{"compound": "orthorhombic YbPdPt4 intermetallic", "space_group": "Cmmm", "method": "LAK", "remark": "doubtful: it includes the strain energy of another functional's geometry", "excess enthalpy over a mechanical mixture of P6/mmm YbPt5 and P6/mmm YbPd5 [meV atom⁻¹]": 9.432}
{"compound": "orthorhombic YbPd4Pt intermetallic", "space_group": "Cmmm", "method": "DFT (PBEsol)", "remark": "doubtful: the cell and its end members may not have kept one structure", "excess enthalpy over a mechanical mixture of P6/mmm YbPt5 and P6/mmm YbPd5 [meV atom⁻¹]": -15.00}